First-principles data

amorphous InGaZnO_x (In/Ga/Zn molar ratio 3/1/1), O atom (bonded to 3 In and 1 Zn; 3.09 Å from the defect) at an O vacancy holding two H (charge 0; as two H on metals; the missing O was bonded to 3 In; nearest metals In at 2.0 Å, In at 2.2 Å, In at 2.5 Å, Zn at 2.6 Å and In at 3.6 Å) by r2SCAN (remark: not checked against measurements; a learned potential made the glass; with the core hole its sign may differ) -> initial-state O 1s binding-energy shift (relative to its element's mean in the defect-free film) -0.75 eV, initial-state O 1s binding-energy shift (relative to the same atom without the defect) -0.01 eV